DFT results

Calculations on GdIrO3 (space group Imma, #74) with DFT-r2SCAN yield a crystallographic density D_x of 10.00 g/cm³. With DFT-r2SCAN, we obtain for Ta4V5B8 (space group I4/m, #87) a crystallographic density D_x of 10.00 g/cm³, an energy above the convex hull of competing phases of 99 meV atom⁻¹, an atomization energy per atom of 6.94 eV atom⁻¹ and a N(E_F) of 0.26 per eV per atom. With rev-vdW-DF2, we obtain for Cs2BaTiSe5 (space group P21, #4) a crystallographic density D_x of 4.95 g/cm³ and an energy above the convex hull of competing phases of 8 meV atom⁻¹. With r²SCAN+U, we obtain for V4O9(OH) (space group Aem2) a crystallographic density D_x of 3.28 g/cm³ and an energy above the convex hull of competing phases of 38 meV atom⁻¹. With DFT-r2SCAN, we obtain for Y2Ti2Si3 (space group P21/m) a crystallographic density D_x of 4.20 g/cm³, an energy above the convex hull of competing phases of 261 meV atom⁻¹, an atomization energy per atom of 5.10 eV atom⁻¹ and a N(E_F) of 0.46 per eV per atom. Calculations on Cu4TaO4 (space group P2/c, #13) with DFT-r2SCAN yield a crystallographic density D_x of 7.17 g/cm³, an energy above the convex hull of competing phases of 56 meV atom⁻¹, an atomization energy per atom of 5.28 eV atom⁻¹ and a N(E_F) of 0.03 per eV per atom. With DFT-r2SCAN, we obtain for Ba2SrGe2 (space group P21/c, #14) a crystallographic density D_x of 4.72 g/cm³, an energy above the convex hull of competing phases of 41 meV atom⁻¹, an atomization energy per atom of 3.37 eV atom⁻¹ and a N(E_F) of 0.43 per eV per atom. With r²SCAN+rVV10, we obtain for Pd3Hg5Te (space group I-4m2, #119) a crystallographic density D_x of 12.12 g/cm³, an atomization energy per atom of 2.36 eV atom⁻¹ and a N(E_F) of 0.266 per eV per atom. With r²SCAN+rVV10, we obtain for Al3CO2 (space group P3, #143) a crystallographic density D_x of 3.32 g/cm³, an energy above the convex hull of competing phases of 130 meV atom⁻¹, an atomization energy per atom of 5.94 eV atom⁻¹ and a N(E_F) of 0.06 per eV per atom. With r²SCAN+U, we obtain for Rb13Fe17O32 (space group I-4, #82) a crystallographic density D_x of 4.11 g/cm³ and an energy above the convex hull of competing phases of 50 meV atom⁻¹. With r²SCAN+U, we obtain for Mg4VO5 (space group C2/c) a crystallographic density D_x of 4.01 g/cm³ and an energy above the convex hull of competing phases of 3 meV atom⁻¹. With r²SCAN+rVV10, we obtain for La2FeTe4 (space group Fd-3m, #227) a crystallographic density D_x of 5.46 g/cm³, an energy above the convex hull of competing phases of 239 meV atom⁻¹, an atomization energy per atom of 4.51 eV atom⁻¹ and a N(E_F) of 0.02 per eV per atom. Calculations on GeSbAsSe5 (space group Pna21, #33) with r²SCAN+rVV10 yield a crystallographic density D_x of 5.19 g/cm³, an energy above the convex hull of competing phases of 8 meV atom⁻¹ and an atomization energy per atom of 3.17 eV atom⁻¹. Calculations on BiAuSc2O6 (space group C2/m, #12) with r²SCAN+rVV10 yield a crystallographic density D_x of 7.26 g/cm³, an energy above the convex hull of competing phases of 161 meV atom⁻¹ and an atomization energy per atom of 5.39 eV atom⁻¹. Calculations on Sc3FeCo2 (space group P4/mmm, #123) with DFT-r2SCAN yield a crystallographic density D_x of 5.29 g/cm³, an atomization energy per atom of 4.53 eV atom⁻¹ and a N(E_F) of 0.604 per eV per atom. With DFT-r2SCAN, we obtain for In4B (space group C2/m, #12) a crystallographic density D_x of 6.97 g/cm³, an atomization energy per atom of 3.10 eV atom⁻¹ and a N(E_F) of 0.36 per eV per atom. Calculations on Sc3Sn4B (space group P-31m, #162) with DFT-r2SCAN yield a crystallographic density D_x of 5.63 g/cm³, an energy above the convex hull of competing phases of 276 meV atom⁻¹, an atomization energy per atom of 4.25 eV atom⁻¹ and a N(E_F) of 0.59 per eV per atom. Calculations on HfNbO4 (space group I41md, #109) with DFT-PBEsol yield a crystallographic density D_x of 7.65 g/cm³ and a N(E_F) of 0.35 per eV per atom. With DFT-r2SCAN, we obtain for Ba3RhSe5 (space group P-62c, #190) a crystallographic density D_x of 5.90 g/cm³, an energy above the convex hull of competing phases of 98 meV atom⁻¹ and an atomization energy per atom of 4.35 eV atom⁻¹. With DFT-r2SCAN, we obtain for WOs (space group Pmma, #51) a crystallographic density D_x of 20.73 g/cm³, an energy above the convex hull of competing phases of 154 meV atom⁻¹, an atomization energy per atom of 7.92 eV atom⁻¹ and a N(E_F) of 0.97 per eV per atom. Calculations on Sb3Te5 (space group I4/mmm) with r²SCAN+rVV10 yield a crystallographic density D_x of 6.66 g/cm³, an energy above the convex hull of competing phases of 131 meV atom⁻¹, an atomization energy per atom of 2.60 eV atom⁻¹ and a N(E_F) of 0.38 per eV per atom. With DFT-r2SCAN, we obtain for VMn2 (space group I4/mmm) a crystallographic density D_x of 6.37 g/cm³, an atomization energy per atom of 3.87 eV atom⁻¹ and a N(E_F) of 0.475 per eV per atom. With DFT-r2SCAN, we obtain for GaGe3N5 (space group P1, #1) a crystallographic density D_x of 5.41 g/cm³, an energy above the convex hull of competing phases of 109 meV atom⁻¹ and an atomization energy per atom of 4.43 eV atom⁻¹. Calculations on Sr2Mg3O5 (space group Immm, #71) with DFT-r2SCAN yield a crystallographic density D_x of 4.34 g/cm³, an energy above the convex hull of competing phases of 122 meV atom⁻¹ and an atomization energy per atom of 5.14 eV atom⁻¹.